DFT results

Formula & Space group & Case & Method & Remark & Result \\
\hline
Ta4Ru3Al & P4/mmm & - & DFT-PBEsol & - & volume per atom 15.8 Å^3/atom \\
trigonal HfZr$_3$Sb$_2$As$_2$ & P3m1 & neutral Zr vacancy ($\mathrm{V_{Zr}}$) (site 2 of 3), 32-atom supercell, referenced to the pure elements & rev-vdW-DF2 & doubtful: it includes the strain energy of another functional's geometry & formation energy E$_f$ 2.87 eV \\
Ti3Pd2Al2 & R-3m & neutral C interstitial, 28-atom cell & r2SCAN+D3(BJ) & - & average DOS within approximately ±0.4 eV of the Fermi level 0.534 states/eV per atom; spin polarization near the Fermi level 22.64 %; total spin moment per cell 14.69 μ_B; maximum atom-resolved spin moment 1.174 μ_B \\
AgZn2GaO4 & I-42m & (100) surface, 9.6 Å film & DFT (r2SCAN) & - & calculated VBM–CBM gap 1.02 eV \\